PdPtSi2 [P21/m] by r2SCAN -> shear modulus G 75.9 GPa, Young's modulus E 199 GPa, Poisson's ratio ν 0.31, density ρ 9.94 g/cm3, bulk modulus of elasticity 174 GPa, A^U 0.36
Tl6IBr5 [C2/m, #12] by HSE06 -> computed band gap 2.66 eV